Calculated properties

DFT (r2SCAN) predicts that Cs2AmF8 (I4/mmm) has a CBM effective mass of 24.00 mₑ.